With r2SCAN, we obtain for tetragonal Pt$_{2}$Si (I4/mmm, #139) a magnetic moment of 0.0 Bohr magnetons per atom. Calculations on orthorhombic Mn$_{3}$Co$_{3}$B$_{2}$ (Pmmm, #47) with r2SCAN yield a magnetic moment of 1.7 Bohr magnetons per atom.